Calculated properties

r²SCAN+rVV10 run on aminated monoclinic HfO2(001), with 3.8 bridging NH2 and 3.8 bridging OH per nm², reaction N-H* + ZnEt2 → N-ZnEt* + C2H6 (first ligand exchange), lateral cell size 1.06 nm² (remark: charges from the smooth valence density) finished: Bader charge of the reacting N atom at the transition state = -1.47 e, Bader charge of the reacting H atom at the transition state = 0.30 e, Bader charge of the reacting Zn atom at the transition state = 0.94 e, Bader charge of the reacting C atom at the transition state = -0.26 e